Simulation summary

formula  case  functional  remark  result
SiH4 adsorbed on the silicon-terminated (112) face of tetragonal MoSi2 already covered with 19.4 molybdenum atoms per square nanometer  in-plane cell area 1.24 nm²  optB88-vdW//rev-vdW-DF2  the same calculation in rev-vdW-DF2 missed its lab check on clean surfaces; the surface itself rearranges; it may split as it lands  chemisorption or physisorption energy (negative if bound) -2.35 eV
NaTaO3 with the perovskite structure  stress-free Pnma structure, pseudocubic axes a ≤ b ≤ c, single domain, 0 K, constant strain  LDA  the same calculation in r2SCAN+rVV10 missed its lab check; the soft mode is very sensitive to the pseudopotentials  differential permittivity along b averaged over fields from −1 to +1 MV/cm 101; induced dipole moment per unit volume along b in a 1 MV/cm field 8.84 μC/cm²; energy stored per unit volume in a 1 MV/cm field parallel to b 4.23 J/cm³